Simulation summary

We ran HSE06 hybrid DFT on the (100) surface of TaNb2C3 (P4/nmm) (6.3 Å film) (remark: doubtful: it includes the strain energy of another functional's geometry) and found that its specific surface energy is 3.5 J/m².
We ran DFT (PBEsol) on the (100) surface plane of tetragonal Dy1 Ni1 Sb2 (P4/nmm) (4.3 Å thick film) and found that its average nearest-neighbor distance ⟨d_NN⟩ is 2.648 Å, its height difference between the highest and lowest nuclei in the film is 3.149 Å and its minimum interatomic distance is 2.499 Å.
When the (110) surface plane of tetragonal C1 Hf2 N4 Ti3 (I4mm) (4.4 Å thick film) is calculated with HSE06 hybrid DFT, the E_vac − E_F is 2.9 eV.
We ran BEEF-vdW on ZrCoCuSi2 (F222) and found that its DOS within ~0.4 eV of E_F is 0.669 states/eV per atom.
We ran r2SCAN meta-GGA on Sn substituting for Co in Co8PdS8 (I4/mmm) (1 in 16) and found that its substitution energy E_sub is 3.2 eV.
When rhombohedral ordered YGa1.5Al1.5 (R-3m) is calculated with MACE-MPA-0 (machine-learned potential) (remark: without LO-TO splitting), the highest phonon wavenumber at q = 0 (without LO–TO splitting) is 311 cm^-1.
When CuSn2GaO4 (C2/m) is calculated with mBEEF, the calculated direct gap E_g,dir is 1.617 eV.
We ran LAK on orthorhombic Ge2 Ni6 Si2 Ti1 (Amm2) (remark: doubtful: it includes the strain energy of another functional's geometry) and found that its ΔH_f is -0.4 eV atom⁻¹.
When Sc substituting for Rh in tetragonal Rh1 Sn2 (I4/mcm) (1 in every 8 substituted) is calculated with DFT (PBEsol), the lattice parameter a is 6.493 Å, the unit-cell parameter c is 5.671 Å, the average of the 10 shortest interatomic distances from the doping site is 2.891 Å and the relative change in mean atomic volume is 2.909 %.
We ran MS-B86bl on Ti substituting for Mg in tetragonal Mg2GeO4 (magnesium orthogermanate) (I41/amd) (1 in every 8 substituted) (remark: doubtful: the moment doesn't fit the electron count, so bands are partly filled on this k-mesh) and found that its calculated width of the largest electronic gap close to E_F is 2.933 eV and its calculated occupied-unoccupied gap is 0.000 eV. In the lab, Mg2GeO4 (spinel, Fd-3m) shows an optical gap of 5.1 eV (film, spectroscopic ellipsometry).
We ran r2SCAN+SOC on the (010) surface plane of monoclinic Ag2 Ge1 Hg1 Se3 Te1 (Cm) (8.4 Å thick film) (remark: doubtful: it includes the strain energy of another functional's geometry) and found that its specific surface energy is 0.3 J/m².
We ran WC on the (10-11) surface plane of rhombohedral Cu2 Ni2 Ru1 (R-3m) (8.8 Å thick film) and found that its DOS within ~0.2 eV of E_F is 1.204 states/eV per atom.
When the (100) surface of KNaMoO2F4 (P4/nmm) (12.0 Å film) is calculated with DFT (PBEsol) (remark: doubtful: the cells may differ in a second way, such as a distortion that only some of them made, so their differences needn't come from the stated change), the specific surface energy is 0.1 J/m².
When monoclinic C8 Hf1 Mo2 Ta1 Zr4 (C2/m) is calculated with rMS-RPBEl (remark: doubtful: it includes the strain energy of another functional's geometry), the ΔH_f is -0.7 eV atom⁻¹.
We ran DFT (PBEsol) on the (110) surface plane of orthorhombic Cr1 V1 (Imma) (5.8 Å thick film) and found that its DOS within ~0.2 eV of E_F is 1.254 states/eV per atom.
When Bi substituting for S (6-fold site) in orthorhombic Mg2 Ra1 S3 (Immm) (1 in every 27 substituted) is calculated with HLE17, the net spin magnetisation per cell is 0.998 Bohr magnetons and the maximum atom-resolved spin moment is 0.401 Bohr magnetons.
We ran HSE06 hybrid DFT on the (100) surface plane of orthorhombic Ge1 Hg1 Se1 (Pmn21) (7.8 Å thick film) and found that its calculated direct gap E_g,dir is 1.009 eV.
We ran r2SCAN meta-GGA on a (0001) film of Co3 Fe2 (≈8-Å-thick layer, film plane {111} in the underlying cubic frame, outermost Co exchanged for Pd) and found that its E_vac − E_F is 4.3 eV.
We ran r2SCAN meta-GGA on a neutral vacant Ti site in tetragonal C5 Ta1 Ti4 (I4/m) (supercell of 30 atoms) and found that its mean outward relaxation of the nearest neighbours around the defect is 0.077 Å and its largest host-atom relaxation distance is 0.096 Å.
We ran r2SCAN meta-GGA on the (100) surface plane of tetragonal Mg2 Rh2 Si1 (P4/mbm) (9.1 Å thick film) and found that its specific surface energy is 1.9 J/m².
When the (0001) surface plane of rhombohedral Au1 Co2 Sc4 (R-3m) (14.2 Å thick film) is calculated with HSE06 hybrid DFT, the E_vac − E_F is 2.8 eV.
We ran SG4 on orthorhombic ordered PbSnSe0.5S0.5Te (Pmm2) and found that its volume is 29 Å³/atom.
When tetragonal C7 Hf5 Zr2 (I4/mmm) is calculated with DFT (PBEsol), the C33 is 528.2 GPa, the C44 is 169.1 GPa and the ν_VRH is 0.200.
When the (110) surface plane of cubic Mo1 V1 (Fd-3m) (4.3 Å thick film) is calculated with r2SCAN meta-GGA, the E_vac − E_F is 4.6 eV.
When a neutral Sn-on-Te antisite (7-fold site) in Cs2BaSn2Te4 (C2/m) (27-atom cell) is calculated with HSE06 hybrid DFT, the calculated width of the largest electronic gap close to E_F is 0.825 eV, the calculated occupied-unoccupied gap is 0.825 eV, the net spin magnetisation per cell is 2 Bohr magnetons and the maximum atom-resolved spin moment is 0.654 Bohr magnetons.
When Sn substituting for Ge in orthorhombic Ge1 La1 Pd2 Sb1 (Cmme) (1 in every 6 substituted) is calculated with r2SCAN meta-GGA, the DOS within ~0.4 eV of E_F is 0.414 states/eV per atom.
When Zn substituting for Se (site 2 of 2) in 3R-indium(II) selenide (1 in every 14 substituted) is calculated with PET-OMat-S+D3(BJ) (machine-learned potential), the substitution energy E_sub is 2.7 eV.
We ran r2SCAN+rVV10+SOC on rhombohedral B2 Pt3 (R-3c) and found that its DOS within ~0.4 eV of E_F is 0.148 states/eV per atom.
We ran PET-MAD-S 1.6 (machine-learned potential) on Sn substituting for Sb in orthorhombic Cu1 Mg1 Sb1 (Cmc21) (1 in every 8 substituted) and found that its substitution energy E_sub is 0.5 eV.
When monoclinic ordered GaP0.2As0.6Sb0.2 (Cm) is calculated with PET-OMAD-S+D3(BJ) (machine-learned potential), the elastic Debye temperature θ_D is 308.9 K.
We ran r2SCAN meta-GGA on Sn substituting for Ga (site 2 of 3) in tetragonal Cu1 Ga4 La2 Rh3 (P-4m2) (1 in every 16 substituted) and found that its substitution energy E_sub is 0.3 eV.
We ran r2SCAN meta-GGA on Mg2YAs2 (P-3m1) and found that its calculated energy band gap is 0.0 eV.